First-principles data

Calculations on neutral antisite W on the Ta sublattice (WTa) in W4Ta (I4/m) (supercell size: 25 atoms, chemical potential limit: Ta-rich) with r2SCAN+SOC (remark: doubtful: it includes the strain energy of another functional's geometry) yield an E_form of 0.40 eV.